Computed values

crystal  space group  system  functional  remark  formation enthalpy [eV]
Ga3Al3P4As2  No. 156  neutral P monovacancy (site 1 of 4), 48-atom cell, μ_i = μ_i(pure element)  r2SCAN meta-GGA  -  3.6
RbH  Pm-3m  neutral H vacancy, 32-atom cell, Rb-rich  HSE06 hybrid DFT  doubtful: it includes the strain energy of another functional's geometry  0.8